Simulation summary

compound  case  theory  remark  W 4f7/2 BE (vs. EF, one-point calibration to experiment) [eV]  ΔEB(W 4f7/2) relative to the substrate line [eV]  W 4f7/2 BE shift from the substrate line (initial-state part only) [eV]  final-state contribution to the W 4f7/2 core-level shift relative to the substrate peak [eV]
adsorbate-free W(110)  surface W atom (bonded to 10 W, and to Si of the adsorbate; level with the adsorbate-free surface's top heavy atom) beside the adsorbed product of the step SiMe3(NMe2) → SiMe3* + NMe2*, adsorbed at a surface density of 0.88 × 10¹⁴ per cm²  r2SCAN ΔSCF on r2SCAN+rVV10 geometries  its lab check passed, but had no case like this; the product may have lower forms  31.03  -0.36  -0.23  -0.13